1. VPt2S6 (No. 148), ↑↓↑↓ spin stacking of (10-11) planes: HISS (remark: doubtful: it includes the strain energy of another functional's geometry) total energy referenced to the ferromagnetically initialised calculation -86.74 meV per V atom
2. V2Pt2Se7Te (No. 156), spin-paired calculation: DFT (r2SCAN) (remark: doubtful: it includes the strain energy of another functional's geometry) total energy referenced to the ferromagnetically initialised calculation 319.1 meV per V atom